Computed values

HInO<sub>2</sub> (#198), Tl substitutional on In (Tl<sub>In</sub>), 1 in 8 | HSE | substitution energy E<sub>sub</sub> 2.7 eV
Ti2NbAl5 (I4/mmm), Ga substituting for Al (next to 8 Al and 4 Nb), 1 in 25 | HSE (remark: doubtful: it includes the strain energy of another functional's geometry) | substitution energy E<sub>sub</sub> 0.1 eV